bare Ru(0001), AlCl3 adsorbed on a full inhibitor layer of (dimethylamino)trimethylsilane (bound by SiMe3(NMe2) → SiC5H14N* + ½ H2; 1.9 per nm²), 1.57 nm² cell
functional: transition-state theory on r²SCAN+rVV10
remark: not checked against measurements; the inhibitors move aside, over an unknown barrier; with estimated vibrations
Arrhenius activation energy of molecular desorption at 250 °C: 1.35 eV
lg(A/s⁻¹) for desorption of the undissociated molecule, T = 250 °C: 16.5
log10 of the rate constant for non-dissociative desorption in s⁻¹ at 150 °C: 0.4
log10 of the rate constant for non-dissociative desorption in s⁻¹ at 250 °C: 3.5
log10 of the rate constant for non-dissociative desorption in s⁻¹ at 350 °C: 5.6

substitutional fluorine impurity (F_O) in an amorphous oxide of Ga and Zn in the atomic ratio 2:1, at an O site originally bonded to Ga at 1.86 Å, Ga at 1.92 Å, Ga at 2.02 Å
functional: DD-PBE0
remark: a learned potential made the glass; not checked against measurements; one site in one model
energy of reaction of ½F2 with the oxygen vacancy of charge 0 to give a filled site of charge +1 (Fermi level at the bottom of the conduction band, negative if energetically favourable): -3.96 eV
energy of reaction of ½F2 with the oxygen vacancy of charge +2 to give a filled site of charge +1 (Fermi level at the bottom of the conduction band, negative if energetically favourable): -5.43 eV

appearance of H⁺ from gaseous SiHI2 under electron impact (co-products: SiI2 + 2 e⁻)
functional: CCSD(T)//ωB97X-D3(BJ)
remark: not checked against measurements
thermodynamic threshold energy at 0 K: 15.70 eV

polar Pca2₁ phase of HfO2 with 12.5 cat.% Tb and compensating vacancies on 3.12% of O sites, stress-free, one quasi-random Hf28Tb4O62 cell
functional: r2SCAN
remark: not checked against measurements
lattice constant a: 5.270 angstrom
b-axis length: 5.074 angstrom
lattice parameter c: 5.130 angstrom

clean Si(100)-p(2×2) surface with buckled dimers, etch step ClF3(g) → ClF (near the surface, with no covalent bond to it) + 2 F (each on 1 Si) (ClF3 breaking its Cl-F bond), 1.18 nm² cell
functional: HSE06-D3(BJ)//r²SCAN+rVV10
remark: its k-points omit Γ, so the gap may be too wide
theoretical band gap of the thin slab before the reaction step, including surface states: 0.80 eV
HOMO level of the slab before the etch step (E_vac = 0): -5.51 eV
energy of the lowest unoccupied state of the initial slab, referenced to vacuum: -4.71 eV
theoretical E_gap (thin slab, incl. surface states, products adsorbed): 0.94 eV

the reaction N2H4* → 2 NH2* on Rh(111) precovered with 2.0 CH2CHCH2 per nm², 1.01 nm² cell
functional: RPBE//rev-vdW-DF2
remark: any barrier to entering the layer is left out
energy of the activated complex relative to the reactant in the gas phase: 0.05 eV

O interstitial in an amorphous In-Ga mixed oxide (In:Ga = 1:1 by moles of metal), at a site where it rests at charge 0 as a peroxide ion, with O bonded to Ga at 1.93 Å, Ga at 1.94 Å, and O bonded to Ga at 1.98 Å, In at 2.15 Å
functional: r2SCAN
remark: a learned potential made the glass; not checked against measurements, and a related check on crystals missed; one site in one model; includes a lasting rearrangement of the glass
charge-state transition level (0/−2) referenced to the VBM: 0.55 eV

amorphous Si3N4 surface with 4.3 NH2 nm⁻² and 4.3 NH nm⁻², reaction N-H* + SiH3Cl → N-SiH2Cl* + H2, 1.16 nm² cell
functional: ωB97M-V//r²SCAN+rVV10
remark: not checked against measurements; its edge-sharing tetrahedra may be unusually reactive; one patch of a glass that a learned potential made; other bonds change too; the slab has a lower form
reaction energy with the products still adsorbed, referenced to the separated reactants: -1.20 eV
reaction energy to the fully separated products, referenced to the separated reactants: -1.08 eV
E_des of the gaseous product: 0.11 eV

N2O on a distorted clean cubic TaN(100) surface, coverage 0.65 per nm², intact
functional: r²SCAN+rVV10
remark: the thin slab distorts; the surface is metastable, as it has a lower form; at best metastable, as a reacted form is lower in r2SCAN+rVV10
slab deformation energy: 2.75 eV
molecular deformation energy on adsorption: 5.13 eV
interaction energy between the deformed adsorbate and the deformed surface: -9.87 eV
nonlocal dispersion contribution to the adsorption energy: -0.19 eV
change in zero-point energy upon adsorption: -0.04 eV
harmonic wavenumber of the highest-frequency adsorbate mode: 941 cm⁻¹

180° polarization domain wall on (10-10) in wurtzite-structure Al0.574Mg0.213Ti0.213N, the zigzag inversion boundary IDB*, one random arrangement of 216 sites
functional: r²SCAN+rVV10
remark: not checked against measurements
domain-wall energy: 192 mJ/m²
mean E_b for domain wall motion by one step, wall kept flat: 298 mJ/m²

amorphous In-Ga-Zn oxide (In:Ga:Zn = 1:1:2), O atom (bonded to 1 In, 1 Ga and 1 Zn; 3.10 Å from the defect) at an O vacancy (charge 0; the missing O was bonded to 1 Ga and 2 Zn; nearest metals Ga at 1.5 Å, Zn at 1.6 Å, Zn at 1.7 Å, Zn at 3.2 Å and Ga at 3.3 Å)
functional: r2SCAN
remark: such values missed their lab check; a learned potential made the glass
¹⁷O NMR quadrupolar coupling parameter C_Q: 4.82 MHz
η (EFG): 0.59

SiO2 on Si(001) under 1.5% biaxial tension, O atom (bonded to 2 Si at 1.60 to 1.62 Å with an angle of 149°; 4.3 Å from the defect's centre; 4.2 Å into the amorphous SiO2 from the interface) at interstitial H (charge -1; 5.3 Å into the amorphous SiO2 from the interface) in a stack
functional: PBEsol ΔSCF on HSE06 geometries
remark: atoms' shifts narrowly missed their lab check; one small model of the interface
change in the same atom's O 1s binding energy on introducing the defect: -0.49 eV
initial-state term of ΔE_B(O 1s) relative to the same atom in the defect-free model: -0.50 eV
final-state component of the O 1s CLS vs. the same atom in the defect-free cell: 0.01 eV

wz-GaN with a cation-site Sc concentration of 50%, (0001) film at +3% biaxial strain, one quasi-random Ga24Sc24N48 cell, single domain
functional: r²SCAN+rVV10
remark: not checked against measurements
piezoelectric coefficient e33: 4.26 C m⁻²
piezoelectric coefficient e31: -0.65 C m⁻²
piezoelectric coefficient e15: -0.06 C m⁻²
thin-film piezoelectric stress constant e31,f (clamped): -4.78 C m⁻²

MoCp2 adsorbed on Mo(110)
functional: RPBE//rev-vdW-DF2
remark: the same calculation in rev-vdW-DF2 missed its lab check
formation energy E_f with respect to solid molybdenum and gaseous CH4 and H2: 11.62 eV

gaseous Ru(MeCp)(dmpd)⁻, doublet, rearranged, anion of: (2,4-dimethylpentadienyl)(methylcyclopentadienyl)ruthenium
functional: ωB97X-D3(BJ)
remark: the ion is at best metastable
zero-point energy E_ZP: 7.341 eV

amorphous InGaZnO4 of low density (5.24 g/cm³), In atom (bonded to 5 O; to 4 O without the defect; 3.15 Å from the defect) at an O vacancy (charge +2; the missing O was bonded to 2 In and 2 Zn; nearest metals Zn at 2.3 Å, Zn at 3.1 Å, In at 3.1 Å and In at 3.2 Å)
functional: r2SCAN
remark: such values missed their lab check, which had only other elements; a learned potential made the glass
C_Q(¹¹⁵In): 244 MHz
η (EFG): 0.58

fluorinated anatase TiO2 (101) slab with 10.3 F atoms per square nanometre, reaction Ti(acac)2* + F* + Sn(acac)2(g) → Ti(acac)3* + SnF(acac)(g) at a top Ti atom (originally bonded to 4 O and 2 F), 1.16 nm² cell
functional: ωB97M-V//r²SCAN+rVV10
remark: not checked against measurements; a state may be metastable; crowded by its periodic images
ligand uptake energy (negative = exothermic): 0.50 eV

amorphous oxide of In and Zn in the atomic ratio 1:1, O atom (neighbours Zn at 1.93 Å (which has 3 O), Zn at 1.97 Å (4 O), Zn at 1.97 Å (4 O), In at 2.30 Å (6 O); 3.16 Å from the defect) at an O vacancy (charge +1; the missing O was bonded to 2 In and 3 Zn; nearest metals Zn at 1.9 Å, In at 2.2 Å, Zn at 2.4 Å, Zn at 2.6 Å and In at 2.6 Å)
functional: HSE06 on r²SCAN geometries
remark: a learned potential made the glass; it may ionize in a larger cell; this form is never the stable one in HSE06
s contribution to the local spin moment in the PAW sphere: 0.004 electrons
p-projected spin density integrated over the atomic PAW sphere: 0.043 electrons

a 3-atom Sn cluster on bare α-Al2O3(0001), unreacted with the surface
functional: rev-vdW-DF2
remark: the same calculation in r2SCAN+rVV10 missed its lab check
energy of the heaped or upright form less the flat-lying form: 1.16 eV

gas-phase reaction ZnMe(NEtMe) → Zn(NEtMe) + Me
functional: CCSD(T)//PBE0-D3(BJ)
remark: the same calculation in ωB97M-V missed its lab check
bond dissociation enthalpy at 298 K: 328.1 kJ mol⁻¹

Zn substituting for Al at the Σ5 (210)[001] symmetric tilt grain boundary in L1_2-Al3Sc, one solute atom per 1.12 nm²
functional: PBEsol
remark: not checked against measurements
energy of the solute at its most stable segregation site minus that on a substitutional site in bulk Al3Sc: -0.28 eV

reduction half-cell [Pd(OH)3(H2O)3]⁺ + 2 e⁻ ⇌ [Pd(OH)3(H2O)]⁻ + 2 H2O (aqueous)
functional: PBE0-D3(BJ)/SMD//B3LYP-D4 with 12 explicit outer waters
remark: the method's mean absolute error on like measurements is 0.19 V
standard electrode potential vs SHE: 1.24 V

Sn(OtBu)4 adsorbed on bare Cu(111), coverage 0.67 per nm², intact
functional: rev-vdW-DF2
remark: the same calculation in r2SCAN+rVV10 missed its lab check; partly dissociated, with a bond stretched by over 18%; at best metastable, as a reacted form is lower in r2SCAN+rVV10
adsorption energy (negative if bound): -1.71 eV

a free-standing (100) film of 8 cation layers cut from tetragonal (P42/nmc) HfO2, indexed on a 3.6 × 3.6 × 5.2 Å cell, at +1.5% biaxial strain, bare
functional: r²SCAN+rVV10
remark: not checked against measurements; the film left that phase as it relaxed, and what it became depends on the search
interlayer separation Δz between cation planes 1 and 2 (plane 1 at the surface, two-face average): 1.111 angstrom
interlayer separation Δz between cation planes 2 and 3 (plane 1 at the surface, two-face average): 2.484 angstrom
interlayer separation Δz between cation planes 3 and 4 (plane 1 at the surface, two-face average): 1.250 angstrom
interlayer separation Δz between cation planes 4 and 5 (plane 1 at the surface, two-face average): 2.391 angstrom

amorphous SiO2 with 4.1 OH per nm², reaction O-[C4H12NSi]* + Zr(NMe2)4 → O-Zr(NMe2)3* + [C4H12NSi]NMe2 (Zr(NMe2)4 = tetrakis(dimethylamido)zirconium) at a full inhibitor layer of bis(dimethylamino)dimethylsilane (bound by SiMe2(NMe2)2 + H* → SiC4H12N* + C2H7N; 2.1 per nm²), 1.45 nm² cell
functional: HSE06-D3(BJ)//r²SCAN+rVV10
remark: not checked against measurements; one patch of a glass that a learned potential made; the slab has a lower form
reaction energy with the products still adsorbed, referenced to the separated reactants: 0.34 eV
reaction energy to the fully separated products, referenced to the separated reactants: -0.29 eV

dangling bond on twofold Si-coordinated N with H added near the Si2N2O/Si(001) interface, 0.4 Å into the amorphous Si2N2O from interface 1
functional: HISS
remark: one site in one model; a metastable level in HSE06; a lower structure may be missing; its depth differs with its charge; the same calculation in HSE06 missed its lab check
+2/+1 trap level above the silicon valence band edge: 0.20 eV

pair of neutral Co and Mo atoms in vacuum, lowest electronic state found, head-on collision, by centre-of-mass energy
functional: scalar-relativistic CCSD(T)
remark: not checked against measurements
minimum interatomic separation R_min in a collision at 3 eV: 1.587 angstrom
minimum interatomic separation R_min in a collision at 10 eV: 1.410 angstrom
minimum interatomic separation R_min in a collision at 30 eV: 1.226 angstrom
minimum interatomic separation R_min in a collision at 100 eV: 1.002 angstrom
minimum interatomic separation R_min in a collision at 300 eV: 0.798 angstrom
minimum interatomic separation R_min in a collision at 1000 eV: 0.599 angstrom

TiN(100) (clean surface), reaction MoO2Cl2 → MoO2Cl* + Cl* at a full inhibitor layer of 3-hexyne (bound by hexyne → C6H9* + ½ H2; 2.8 per nm²), less one molecule per cell,, 1.78 nm² cell
functional: rev-vdW-DF2//r²SCAN+rVV10
remark: not checked against measurements; its electronic state is in doubt
apparent activation energy relative to the separated reactants: -2.83 eV
activation barrier from the adsorbed state: 0.71 eV
transition-state energy difference between the inhibited and uninhibited surfaces (inhibited − uninhibited, each at its best site): 0.42 eV
reaction energy with the products still adsorbed, referenced to the separated reactants: -2.83 eV

SiH2I(a) → SiHI(a) + H(a) on the Si-terminated (112) face of the tetragonal polymorph of MoSi2
functional: RPBE//rev-vdW-DF2
remark: not checked against measurements
reaction energy E_rxn, non-interacting separate adsorbates: -0.27 eV

one adsorbed Si atom on an Ir(111) substrate
functional: r²SCAN+rVV10
distance to the closest Ir atom at the energetically most favorable site: 2.35 angstrom
adatom height at the lowest-energy site, relative to the outermost atom of the clean surface: 1.74 angstrom
net Bader charge at the lowest-energy adsorption site: 1.11 e
abs(m_s) of the adatom from Hirshfeld partitioning, lowest-energy adsorption site: 0.00 μ_B
E(hcp) − E(fcc): -0.065 eV

amorphous Ga2O3, Ga atom (neighbours O at 1.88, 1.90 and 1.92 Å; H at 1.71 Å; nearest metal Ga at 3.10 Å; 1.71 Å from the defect) at an O vacancy holding one H (charge 0; as H on metal; the missing O was bonded to 3 Ga; nearest metals Ga at 1.8 Å, Ga at 1.8 Å, Ga at 1.9 Å, Ga at 3.1 Å and Ga at 3.7 Å)
functional: LAK on r²SCAN geometries
remark: not checked against measurements; a learned potential made the glass; the isotropic part lacks core polarization; this form is never the stable one in HSE06
isotropic average Tr(A)/3 of the ⁶⁹Ga hyperfine tensor: 213 MHz
⁶⁹Ga principal hyperfine coupling (smallest in magnitude): 192 MHz
intermediate-magnitude principal value of the ⁶⁹Ga hyperfine tensor: 194 MHz
principal ⁶⁹Ga hyperfine coupling constant of largest magnitude: 253 MHz

amorphous mixed oxide of indium, gallium and zinc in the atomic proportions 2:1:1, O atom (bonded to 3 In and 1 Ga; 2.95 Å from the defect) at interstitial H (charge +1; as a hydroxyl; nearest metals In at 2.6 Å, Ga at 2.6 Å, In at 2.7 Å, Ga at 2.8 Å and In at 2.8 Å)
functional: LAK on r²SCAN geometries
remark: such values missed their lab check; a learned potential made the glass
¹⁷O NMR quadrupolar coupling parameter C_Q: -2.74 MHz